Q: What does HSE06 give for orthorhombic Al10Si2O19 in Cmc21?
A: The ΔH_f is -3.04 eV atom⁻¹.

Q: What does PBEsol give for orthorhombic ordered TiGe0.5Si1.5 in C2221?
A: The ΔH_f is -0.61 eV atom⁻¹.